SrB₂S₄ in R3̄ was studied in DD-RSH-CAM, where its calculated DD-RSH-CAM band gap equals 4.90 eV.
Within DD-RSH-CAM, Na3TeF in Pm-3m is found to have a calculated DD-RSH-CAM band gap of 4.32 eV.
Cs₂MgS₃ (cesium magnesium sulfide) in P1̄ was studied in DD-RSH-CAM, where its calculated DD-RSH-CAM band gap equals 4.69 eV.
Within DD-RSH-CAM, Rb₁₂SiTe₃F₁₀ in Im3̄m is found to have a calculated DD-RSH-CAM band gap of 4.65 eV.
Cs6Mg5As4S2 in Ibam was studied in DD-RSH-CAM, where its calculated DD-RSH-CAM band gap equals 2.89 eV.
Within DD-RSH-CAM, Cs₂Pb₂O₃ (cesium lead oxide) in Pnma is found to have a calculated DD-RSH-CAM band gap of 4.61 eV.
Within DD-RSH-CAM, Li₆O₂Te in P3̄1m is found to have a calculated DD-RSH-CAM band gap of 4.75 eV.
Within DD-RSH-CAM, Cs3LuH6 in P-1 is found to have a calculated DD-RSH-CAM band gap of 5.32 eV.
Sn₂GeF₆ in P1̄ was studied in DD-RSH-CAM, where its calculated DD-RSH-CAM band gap equals 5.74 eV.